Simulation summary

[r2SCAN with HSE06 band edges] α-quartz silicon(IV) oxide, Be_{Si} center, in the growth that favours it most, with chemical potentials relative to the elements of -4.91 eV for Be and -6.86 eV for Si (remark: an unsure finite-size correction; not checked against measurements): formation energy at the VBM for charge state -2 = 10.74 eV
[r2SCAN with HSE06 band edges] 3C-gallium monophosphide, In_{Ga} center, in the growth that favours it most, with chemical potentials relative to the elements of -0.76 eV for In and -1.05 eV for Ga (remark: not checked against measurements): formation energy at the VBM for charge state 0 = 0.23 eV, formation energy with the Fermi level at midgap = 0.23 eV
[HSE06] 4H-carborundum, Ta_{i} center, with the pure elements as reservoirs (remark: a lower state may be missing; a hybrid suits this metal reservoir poorly; not checked against measurements): formation energy at the VBM for charge state 0 = 10.41 eV, formation energy at the VBM for charge state -1 = 13.12 eV
[r2SCAN+rVV10 with HSE06 band edges + a hydrogenic model with r2SCAN's band mass] cubic indium monophosphide [F-43m, cubic], I_{P} center, in the growth that favours it most, with chemical potentials relative to the elements of -1.06 eV for I and -0.71 eV for P (remark: not converged with the cell's size; not checked against measurements): formation energy at the VBM for charge state +1 = 1.06 eV, formation energy at the VBM for charge state 0 = 2.47 eV
[HSE06] YAl3N4 [Cm, monoclinic], Co_{i} center, an ordered alloy, with the pure elements as reservoirs (remark: a lower state may be missing; a hybrid suits this metal reservoir poorly; not checked against measurements): formation energy at the VBM for charge state -1 = 5.94 eV
[r2SCAN with HSE06 band edges] α-aluminum(III) oxide [R-3c, rhombohedral], W_{i} center, in the growth that favours it most, with chemical potentials relative to the elements of 0 eV for W (remark: a lower state may be missing; an unsure finite-size correction; not checked against measurements): formation energy at the VBM for charge state +6 = -8.77 eV
[r2SCAN with HSE06 band edges] alpha-Ga2O3 [R-3c], interstitial Al, in the growth that favours it most, with chemical potentials relative to the elements of -3.27 eV for Al (remark: a lower state may be missing; an unsure finite-size correction; not checked against measurements): formation energy at the VBM for charge state +3 = -7.11 eV, formation energy with the Fermi level at midgap = -0.15 eV
[r2SCAN with HSE06 band edges] hafnium zirconate [P2_1, monoclinic], Y_{Hf} center, an ordered alloy, in the growth that favours it most, with chemical potentials relative to the elements of -8.3 eV for Y and -9.21 eV for Hf (remark: not checked against measurements): formation energy at the VBM for charge state +1 = 1.30 eV, formation energy at the VBM for charge state -1 = 2.61 eV, formation energy with the Fermi level at midgap = -0.24 eV